Crystal  System  Theory  Wavenumber of the lowest-lying optical phonon at the Brillouin zone centre (negative if imaginary) [1/cm]
WSe2  sheet, +2% biaxial strain in its plane  PET-OMat-S (machine-learned potential)  165.1